Calculated properties

formula  symmetry  case  method  VBM depth below vacuum [eV]
Li3AlSb2  I-42d  (102) surface  r²SCAN  4.47